Computed values

gaseous Sn(acac)⁻, anion of: (acetylacetonato)tin by ωB97M-V//ωB97X-D3(BJ) (remark: a ground state's spin is unsure) => lowest-energy spin multiplicity 3
unsupported (110) nanosheet of 3 cation layers taken from cubic rock-salt MgO (Fm-3m), bare by one-shot HSE06 on r2SCAN+rVV10 orbitals and geometries (remark: not checked against measurements) => specific surface energy (mean of both faces) 2.54 J m-2, energy relative to the bulk rock salt (Fm-3m) phase 1311.9 meV per cation